Computed values

At the r2SCAN level, TiNiB2 [Cmcm] shows a theoretical band-gap energy of 0.00 eV.

According to r2SCAN, Sc2Zr10Ga4C7Br [P63/mmc] has an elongation of the equilibrium crystal shape of 1, an equilibrium morphology flatness of 3.65, a relative area of the most exposed facet family in the Wulff construction of 67 %, an area-averaged γ of the equilibrium crystal shape (ECS) of 0.88 J m-2, a formation energy E_f of 5 nm NPs of -0.772 eV/atom and an equilibrium crystal shape (ECS) sphericity Ψ of 0.67.

At the r²SCAN+rVV10 level, MgGa3Sb8O16N [P2] shows a magnetic moment of 0.00 μB per atom.

At the r2SCAN level, a neutral Se vacancy (V_Se) in K3Sc3PoSe5 [Cm] (selenium chemical potential at its upper limit) shows a formation energy E_f of 4.60 eV.

At the HSE06 level, CaLa5Si12ON21 [P1] shows a theoretical minimum direct band gap of 4.43 eV, a ρ of 4.61 g/cm³ and an E_compound − E_competing phases of 21 meV atom⁻¹.

According to G0W0 with spin-orbit coupling, Al7As3S6 [F222] has a theoretical band-gap energy of 3.18 eV.

At the the study of adsorption in HSE06+D4 (starting from r²SCAN's structures) level, a (011) slab of SnO2 [P21/c] (slab: large) shows a ΔE_ads(OH) at the HSE06-D4 level of 1.32 eV.

According to r2SCAN, Ag2Hg2PdF18 [P-3] has a shear modulus of 5 GPa and an elastic modulus of 13 GPa.